Computed values

## hexagonal NbB2 (P6/mmm, No. 191), interstitial Al
RPBE on r2SCAN geometries results
remark: not checked against measurements; it pushes an atom of B off its site
solution energy (against bulk Al): 7.78 eV

## hexagonal Zr (P63/mmc, No. 194), interstitial Ir
RPBE on r2SCAN geometries results
remark: not checked against measurements
solution energy (against bulk Ir): 0.18 eV

## cubic CoTi (Pm-3m, No. 221), C bound to the Ti vacancy, C surrounded by 2 Co and 4 Ti, one Co transferred from the Co to the Ti sublattice, including the cost of creating the vacancy, C from CH4 decomposition with H2 evolution, removed Ti relative to the pure element
r2SCAN+rVV10 on rescaled r2SCAN geometries results
remark: not checked against measurements; run without spin, though r2SCAN and PBEsol would make the crystal ferromagnetic; the whole cell distorts, so it may depend much on the cell's size; the whole cell distorts around the lone vacancy, so it may depend much on the cell's size; a site further from the vacancy may bind it more
solution energy (without zero-point energy): 1.36 eV
solution energy (with zero-point energy from r2SCAN): 0.81 eV

## tetragonal Ta4N5 (I4/m, No. 87), interstitial Ga
PBEsol on r2SCAN geometries results
remark: not checked against measurements
solution energy (against bulk Ga): 2.81 eV

## an extra Co atom in amorphous Sc2O3, charge +1, Fermi level at mid-gap, mean over cells' lowest sites
r2SCAN+rVV10 on r2SCAN geometries results
remark: not checked against measurements; a learned potential made the glass
solution energy (against bulk Co): 0.95 eV
solution energy (against a free Co atom): -3.94 eV

## cubic PtAl2 (Fm-3m, No. 225), Ca on the Al site, Δμi ≤ 0 and vacancy E_f ≥ 0 as the only bounds on the rich limits, no limits from other compounds
RPBE on r2SCAN geometries results
remark: not checked against measurements
solution energy (Pt-rich, Ca from bulk Ca): -0.18 eV
solution energy (Al-rich, Ca from bulk Ca): 1.14 eV

## Ag_i in amorphous LaAlO3, total cell charge 0, mean over cells of the lowest-energy site
DD-PBE0 on r2SCAN geometries results
remark: not checked against measurements; a learned potential made the glass
solution energy (against a free Ag atom): 0.32 eV

## hexagonal MoP (P-6m2, No. 187), Ta on the Mo site
RPBE on r2SCAN geometries results
remark: not checked against measurements
solution energy (against bulk Ta and bulk Mo): -0.31 eV

## amorphous SiOₓ with x = 1.75 (modelled as Si40O70), one HF molecule, at one cell's lowest site, centred 2.54 Å from the nearest atom of the undisturbed glass, closest contact H to O 1.63 Å
r2SCAN on r2SCAN+rVV10 geometries results
remark: not checked against measurements; the glass is a bond-switching model
solution energy (from the free gas, negative if bound): -0.39 eV

## cubic OsAl (Pm-3m, No. 221), W on the Al site, Δμi ≤ 0 and vacancy E_f ≥ 0 as the only bounds on the rich limits, no limits from other compounds
PBEsol on r2SCAN geometries results
remark: not checked against measurements
solution energy (Os-rich, W from bulk W): -0.54 eV
solution energy (Al-rich, W from bulk W): 0.17 eV

## hexagonal Ti3SiC2 (P63/mmc, No. 194), Ga on the C site
PBEsol on r2SCAN geometries results
remark: not checked against measurements
solution energy (against bulk Ga and diamond): 4.42 eV

## cubic Ni3Si (Pm-3m, No. 221), vanadium on the Si site
PBEsol on r2SCAN geometries results
remark: not checked against measurements
solution energy (against bulk V and bulk Si): 1.12 eV

## TiAlN2 (I41/amd), Ga on Al's site, an ordered alloy
optB86b-vdW on r2SCAN geometries results
remark: not checked against measurements
solution energy (against bulk Ga and bulk Al): 2.80 eV

## TaN (P-62m), Bi on Ta's site, the lowest of the inequivalent sites, rich limits set by the pure elements or spontaneous vacancies, ignoring other compounds
DFT (r2SCAN) results
remark: not checked against measurements; may not be converged with the cell's size
solution energy (Ta-rich, Bi from bulk Bi): 5.55 eV
solution energy (N-rich, Bi from bulk Bi): 2.85 eV

## La_i in amorphous Ti35Al15N50, starting positions at the largest voids, after relaxation, mean over sites
DFT (r2SCAN) results
remark: not checked against measurements; a learned potential made the glass; an estimate, as the glass settled further at some sites
solution energy (against bulk La): -0.28 eV

## orthorhombic TiSi (Pnma, No. 62), Sb on the Si site, Δμi ≤ 0 and vacancy E_f ≥ 0 as the only bounds on the rich limits, no limits from other compounds
DFT (r2SCAN) results
remark: not checked against measurements
solution energy (Ti-rich, Sb from bulk Sb): 0.35 eV
solution energy (Si-rich, Sb from bulk Sb): 1.96 eV